Calculated properties

When a surface Pt atom (bonded to 9 Pt, and to C of the adsorbate; 0.2 Å above the adsorbate-free surface's top heavy atom; one of 2 alike) beside the adsorbed product of the step Et* → CH2=CH2* + H* (earlier: Et is adsorbed alone) on adsorbate-free Pt(111) (surface concentration Γ = 0.94 nm⁻²) is calculated with r2SCAN+rVV10 (remark: the program warned about the relaxation's electronic state; the product may have lower forms), the shortest bond length Pt-Pt is 2.71 Å, the longest bond length Pt-Pt is 2.89 Å and the bond length Pt-C (to the adsorbate) is 2.09 Å.